{"compound": "a-Si3N4 with 4.3 NH2/nm² and 4.3 NH/nm²", "system": "reaction N-[C3H7Cl2Si]* + HfCl4 → N-HfCl3* + [C3H7Cl2Si]Cl at a full inhibitor layer of trichloro(propyl)silane (bound by Si(nPr)Cl3 + H* → SiC3H7Cl2* + HCl; 2.6 per nm²), less one molecule per cell,, simulation cell cross-section 1.16 nm²", "method": "optB88-vdW//r2SCAN+rVV10", "remark": "not checked against measurements; an unconfirmed saddle; its edge-sharing tetrahedra may be unusually reactive; one patch of a glass that a learned potential made; the slab has a lower form", "transition-state energy (relative to the separated reactants) [eV]": 0.98, "activation barrier (from the adsorbed state) [eV]": 1.63}
{"compound": "CH3NCH2 on the mixed aluminum/cobalt-terminated CoAl (110) surface", "method": "rev-vdW-DF2", "shortest bond from adsorbate C to surface Co [Å]": 2.02, "shortest bond from adsorbate C to surface Al [Å]": 2.47, "shortest bond from adsorbate H to surface Co [Å]": 1.62, "shortest bond from adsorbate N to surface Al [Å]": 1.97, "shortest bond from adsorbate N to surface Co [Å]": 1.99, "longest C-H bond length within the adsorbate [Å]": 1.24}
{"compound": "a free-standing (111) film of 5 cation layers cut from monoclinic (P21/c) Hf0.5Zr0.5O2", "system": "Hf and Zr in alternate planes, in-plane lattice relaxed, with areas as cut, bare", "method": "r2SCAN on r2SCAN+rVV10 geometries", "remark": "not checked against measurements", "surface energy (mean of both faces) [J/m2]": 1.4, "energy relative to the bulk monoclinic (P21/c) phase [meV per cation]": 416.0, "magnitude of the difference between its faces' vacuum levels [eV]": 0.01}
{"compound": "the gas-phase reaction AsH2(NHMe) → AsH + MeNH2", "method": "transition-state theory on ωB97M(2)//PBE0-D3(BJ)", "remark": "not checked against measurements; the products need a change of spin", "log10 of the high-pressure rate constant in s⁻¹ (200 °C)": -8.1, "log10 of the high-pressure rate constant in s⁻¹ (300 °C)": -4.4, "log10 of the high-pressure rate constant in s⁻¹ (400 °C)": -1.7}